Within HSE06 on r2SCAN+rVV10 geometries, a bilayer of GaSe-type Ga2SSe (S-Ga-Ga-Se from the bottom) on HfS2 in AbC AccA stacking (sites lettered from the bottom, anions in capitals, strained to a common lattice) (remark: not checked against measurements) is found to have a calculated Eg of 1.66 eV.